1. Fe4Ge2Ni in R-3m, no. 166: r2SCAN average Bader charge of Fe 0.16 e, average Bader charge of Ni -0.18 e, average Bader charge of Ge -0.23 e
2. CdN8Na4U3 in R-3m, no. 166: r2SCAN shifted to the HSE06 gap RI (long-wavelength limit) 2.57, high-frequency dielectric constant 6.59, refractive index at a wavelength of 589 nm 2.80, birefringence Δn at long wavelengths 0.542, optical anisotropy Δn (589 nm) 0.705, photon energy hν at the 1 per micron onset of direct absorption 2.45 eV
3. RaInSb in Pnma: r2SCAN+rVV10 computed SOC-corrected band gap 0.00 eV
4. Au2InLa8 in C2/m, no. 12: r2SCAN formation energy from the elements -0.5 eV atom⁻¹
5. Rb3K4NaBr8 in R-3m: r2SCAN+rVV10 Na quadrupolar coupling constant CQ (absolute value) 0.229 MHz, highest Na NQR frequency 0.114 MHz
6. Ba2Pd6Sb in C2/m, no. 12: r2SCAN imaginary part of the dielectric constant due to interband transitions at 3 eV 10, imaginary part of the dielectric constant due to interband transitions at 5 eV 6.9
7. GaSr2Zn in P4/mmm, no. 123: r2SCAN σ_abs/V for a small spherical nanoparticle in water at λ = 400–700 nm 32 μm²/μm³, σ_abs/V for a small spherical nanoparticle in water at λ = 700–1350 nm 6.6 μm²/μm³
8. Ca5Ag4Al in P4/mmm: r2SCAN closest Ca–Ag contact distance 3.18 Å, closest Ca–Al contact distance 3.22 Å
9. Ba7Bi2O2Pd in I4/mmm, no. 139: r2SCAN+rVV10 6p orbital population per Bi atom (occupied states) 4.8, DOS-weighted average of E − EF over occupied Bi 6p states -2.02 eV, 2p orbital population per O atom (occupied states) 5.3, DOS-weighted average of E − EF over occupied O 2p states -4.10 eV
10. CaF4Fe in I4/mcm, no. 140: r2SCAN+U ρ 3.75 g cm⁻³
11. Br5GaU in C2/c, no. 15: r2SCAN+U NV (300 K) 3.5e+19 per cm³, energy offset ΔE to the next same-spin valence band 0.12 eV, energy spacing ΔE between the α- and β-spin valence-band tops 0.21 eV
12. La2NiIr4Si3 in P-4m2: r2SCAN orbital-resolved DOS at EF for La 5d (eV⁻¹ per La atom) 0.49, orbital-resolved DOS at EF for La 4f (eV⁻¹ per La atom) 0.074, orbital-resolved DOS at EF for Ni 3d (eV⁻¹ per Ni atom) 1.02, orbital-resolved DOS at EF for Ir 5d (eV⁻¹ per Ir atom) 0.35, orbital-resolved DOS at EF for Si 3p (eV⁻¹ per Si atom) 0.28
13. Al2GaZn5 in Immm, no. 71: r2SCAN CIE 1976 lightness 96, CIELAB a* (+ red, − green) 0.00, CIELAB yellow-blue coordinate b* 0.00, CIELAB chroma C* 0.00
14. N5NbTi4 in C2/m, no. 12: HSE06 computed energy gap 0.0 eV
15. B2Ni7Sc3 in R-3m, no. 166: r2SCAN orbital-resolved DOS at EF for Sc 3d (eV⁻¹ per Sc atom) 0.57, orbital-resolved DOS at EF for Ni 3d (eV⁻¹ per Ni atom) 0.52, orbital-resolved DOS at EF for B 2p (eV⁻¹ per B atom) 0.30
16. Hf2Pd9Zn in P4/mmm, no. 123: r2SCAN unscreened intraband plasma energy 3.81 eV, lowest bare plasma energy over all polarisations 2.79 eV, lowest plasmon energy ħω_pl 9.47 eV, total solar absorptance of an opaque surface 45 %, visible light transmittance of a 10 nm film 12 %, bandwidth of hyperbolic dispersion 0.00 eV